r2SCAN+rVV10 run on hydrogenated amorphous silicon-carbon alloy (a-SiC:H) with 42 at.% H (model composition Si40C44H60), reaction Si-Si + HF → Si-F + H-Si of one molecule with one Si-Si bond, at one 2.21 Å bond picked as typical, with the attacked Si bonded to 1 H, 2 C and 1 Si, and the leaving Si to 3 C and 1 Si at angles of 88°, 100° and 115° to the bond, before the molecule comes (remark: the glass is a bond-switching model) finished: QTAIM charge of the attacked Si center = 1.71 e, AIM charge on the departing silicon atom = 2.24 e